crystal, symmetry, method, remark, result
orthorhombic MgIn₁₁W₁₂O₄₈, Amm2, r2SCAN+U, the magnetic order is undecided, largest atom-resolved magnetic moment 0.45 Bohr magnetons; magnetization 0.01 T
GdGa3, P63/mmc, DFT (r2SCAN), -, "largest atom-resolved magnetic moment 7.10 Bohr magnetons; magnetization 0.00 T; absolute value of the spin polarization at EF 0.00 %; lowest energy among non-FM spin configurations, referenced to FM -19 meV per magnetic atom"
rhombohedral Sm₂Fe₄Co₁₃, R3m, DFT (r2SCAN), 4f moments left out, "largest atom-resolved magnetic moment 3.00 Bohr magnetons; magnetization 1.51 T; absolute value of the spin polarization at EF 62 %; lowest energy among non-FM spin configurations, referenced to FM 84 meV per magnetic atom"
monoclinic Tb₆C₃Se₂, C2/m, DFT (r2SCAN), 4f moments left out; the magnetic order is undecided, largest atom-resolved magnetic moment 0.03 Bohr magnetons; magnetization 0.05 T; absolute value of the spin polarization at EF 16 %
triclinic MnGa₇Ta₈F₄₈, P1, PBE0, the magnetic order is undecided, largest atom-resolved magnetic moment 4.34 Bohr magnetons; magnetization 0.05 T
monoclinic Fe₅Co₄Ge, C2/m, DFT (r2SCAN), -, "largest atom-resolved magnetic moment 3.04 Bohr magnetons; magnetization 2.08 T; absolute value of the spin polarization at EF 5 %; lowest energy among non-FM spin configurations, referenced to FM 141 meV per magnetic atom"
tetragonal Cu₆TaO₈, I422, DFT (r2SCAN), -, "largest atom-resolved magnetic moment 0.46 Bohr magnetons; magnetization 0.00 T; absolute value of the spin polarization at EF 0.00 %; lowest energy among non-FM spin configurations, referenced to FM -35 meV per magnetic atom"
tetragonal Bi₂IrO₆, P4₂/mnm, DFT (r2SCAN), -, "largest atom-resolved magnetic moment 0.60 Bohr magnetons; magnetization 0.00 T; absolute value of the spin polarization at EF 0.00 %; lowest energy among non-FM spin configurations, referenced to FM -20 meV per magnetic atom"